DFT results

Compound; Symmetry; System; measured; Theory; Remark; Result
In2GaP3; P3m1; -1.5% biaxial strain in the (0001) plane; -; DD-RSH-CAM; -; theoretical band gap 1.37 eV
ordered In0.5Ga2.5BN4; #160; -; -; GGA-PBEsol; without LO-TO splitting; highest zone-center phonon 1162 cm⁻¹
LaFBr2; #194; -; -; HSE06+D3; -; theoretical band gap 5.09 eV
AgZnScSe3; Cm; on the lattice of AgZnGaSe3; -; MACE-MPA-0 (machine-learned potential); without LO-TO splitting; highest zone-center phonon 288 cm⁻¹
ordered BaPdTe0.5Se0.5; #12; -; -; optB88-vdW; doubtful: it includes the strain energy of another functional's geometry; formation energy -1.29 eV per atom
Li2TlI3; P-4m2; at 1 GPa; -; GGA-PBEsol; -; volume 31.3 Å³ per atom
Zr3TiV2C6; P3m1; -; -; r²SCAN+SOC; -; density of states within about 0.4 eV of the Fermi level 0.324 states/eV per atom
alpha-Sn; #227; -; Sn (white, I41/amd): thermal conductivity = 66.6 W/(m K) (298 K); PET-OMAD-S (machine-learned potential); -; "mean lattice thermal conductivity at 300 K 11.12 W/(m K); mean lattice thermal conductivity at 300 K with a single isotope of each element 11.64 W/(m K)"
In4Al2AsPSb4; #5; -; -; GGA-PBEsol; -; "longitudinal speed of sound in a polycrystal 4.047 km/s; transverse speed of sound in a polycrystal 2.190 km/s; elastic Debye temperature 234.6 K"
CsNa2Au3; #123; -; -; PET-OMat-S (machine-learned potential); -; "elastic constant C44 9.04 GPa; Poisson's ratio (Hill average) 0.272; longitudinal speed of sound in a polycrystal 2.060 km/s; transverse speed of sound in a polycrystal 1.153 km/s; elastic Debye temperature 126.2 K"
ZrTi2CdIn2; I4/mmm; on the lattice of ZrTi2ZnIn2; -; GGA-PBEsol; -; density of states within about 0.4 eV of the Fermi level 0.841 states/eV per atom
Ge3STe5; #156; -; -; rVV10; -; "density 5.858 g/cm³; mean distance to the nearest neighbour 2.924 Å; lattice constant a 4.200 Å; lattice constant c 16.48 Å; mean distance from the Ge site to its first shell of neighbours 2.948 Å"
Ba2TaSnO6; #225; -; -; HSE; -; "density of states within about 0.2 eV of the Fermi level 0.184 states/eV per atom; shear modulus (Hill average) 69.22 GPa; Young's modulus (Hill average) 178.8 GPa; elastic constant C11 250.1 GPa; elastic constant C12 89.48 GPa; elastic constant C44 62.67 GPa"
Hf2CSb; #194; -; -; HSE; -; formation energy -0.85 eV per atom
MgAuZn2Se4; I-42m; +2.4% biaxial strain in the (001) plane; -; HSE; -; volume 24.9 Å³ per atom
CaO2; #63; +3% biaxial strain in the (001) plane, other dimensions held; -; GGA-PBEsol; -; "energy relative to the unstrained cell 10.91 meV/atom; mean in-plane stress, positive in tension 4.257 GPa"
NaCa2TaO5; #71; -; -; DFT-LDA; -; electron effective mass 1.48 electron masses
Au2InGaO4; Pmma; -; -; r²SCAN; -; volume 13.3 Å³ per atom
Ru2Ni; #139; -; -; HISS; -; "elastic constant C13 237.2 GPa; elastic constant C33 366.4 GPa; elastic constant C44 200.6 GPa; Poisson's ratio (Hill average) 0.289; longitudinal speed of sound in a polycrystal 6.426 km/s; transverse speed of sound in a polycrystal 3.498 km/s"
Ca4GaSb; #123; -; -; PET-MAD-S 1.6 (machine-learned potential); -; formation energy -0.73 eV per atom
LiCdAlS3; Cm; -; -; r²SCAN; without LO-TO splitting; highest zone-center phonon 477 cm⁻¹
stannite Cu2HgSiTe4; -; -; -; GGA-PBEsol; -; bulk modulus 56 GPa
Ag3Tl3TeSe5; #8; -; -; r²SCAN; -; formation energy -0.18 eV per atom
ordered PbSnS1.5Se0.5; #160; -; -; MS-PBEl; -; theoretical smallest direct gap 0.295 eV
CsVOBrCl3; #1; +2% biaxial strain in the (100) plane; -; r²SCAN; -; lowest optical phonon at the zone centre (negative if imaginary) 41.14 cm⁻¹
CoAl5; #123; -; -; MACE-MPA-0 (machine-learned potential); -; "shear modulus (Hill average) 37.79 GPa; Young's modulus (Hill average) 100.5 GPa; elastic constant C11 162.4 GPa; elastic constant C12 70.79 GPa; elastic constant C13 74.27 GPa; elastic constant C33 128.0 GPa"
HfCuAl; #71; -; -; EV93; -; density of states within about 0.2 eV of the Fermi level 0.680 states/eV per atom
Rb6OTe2; #225; -; -; HSE; -; theoretical band gap 2.09 eV
PdPtTe2O6; #2; -; -; r²SCAN+rVV10; -; formation energy -0.81 eV per atom
FeAlGe; #129; -; -; HISS; -; volume 13.8 Å³ per atom
Zr2In; I4/mmm; -; -; GGA-PBEsol; -; "density of states within about 0.2 eV of the Fermi level 0.977 states/eV per atom; mean Fermi velocity 3.466 10⁵ m/s; shear modulus (Hill average) 36.41 GPa; Young's modulus (Hill average) 97.43 GPa; elastic constant C11 176.5 GPa; elastic constant C12 42.15 GPa"
ordered Cd0.75Hg0.25Se0.5Te0.5; #156; -; -; HSE; -; theoretical band gap 0.65 eV